Computed values

Within r2SCAN+D3(BJ), neutral interstitial antimony in Ti2SbTe2 in R-3m, no. 166 (35-atom host supercell) is found to have a maximum host-atom displacement of 0.205 Å.
Within DFT (r2SCAN), a neutral O interstitial in ScHfPd4Ga2 in P-6m2 (32-atom cell) is found to have a maximum host-atom displacement of 0.387 Å.
A neutral H interstitial in V3W in Fm-3m (32-atom cell) was studied in DFT (r2SCAN), where its maximum host-atom displacement equals 0.092 Å.
A neutral N interstitial in Ti2Ir9Ni in P4/mmm (48-atom cell) was studied in DFT (r2SCAN), where its maximum host-atom displacement equals 0.121 Å.
Within DFT (r2SCAN), a neutral H interstitial in VCuAl in I4mm (27-atom cell) is found to have a maximum host-atom displacement of 0.114 Å.
A neutral H interstitial in Cd2BiAsO6 in Cmc21 (40-atom cell) was studied in DFT (r2SCAN), where its maximum host-atom displacement equals 0.475 Å.
Within DFT (r2SCAN), neutral interstitial nitrogen in FeCa6N5 in P6_3/mcm, no. 193 (24-atom host supercell) is found to have a maximum host-atom displacement of 0.343 Å.
Neutral interstitial tin in Sn3Ge8Si in Cm, no. 8 (36-atom host supercell) was studied in DFT (r2SCAN), where its maximum host-atom displacement equals 0.209 Å.